Computed values

According to GGA-PBE, CaZrO3 in P3m1 has a low-frequency dielectric constant of 22. Measurements on CaZrO3 (perovskite, Pnma) find a static permittivity of 28 (ceramic).
At the GGA-PBE level, chalcopyrite BeSiAs2 (remark: doubtful) shows a low-frequency dielectric constant of 12.